First-principles data

Within r2SCAN-D4/SMD//B3LYP-D4, the aqueous oxidation of the Si-H bond of SiH2(CH3)-H (a cluster model of hydrogen-rich SiC or SiCO) by H2O2 (3 further explicit waters, etchant at 1 mol/L, one-step oxidation) (remark: this method missed its lab check) is found to have a maximum Gibbs energy rise from the reactants or any minimum to a later transition state at 25 °C of 104.9 kJ/mol and a base-10 logarithm of the per-bond Eyring rate in s⁻¹ at 25 °C and an etchant concentration of 1 mol L⁻¹ of -5.6.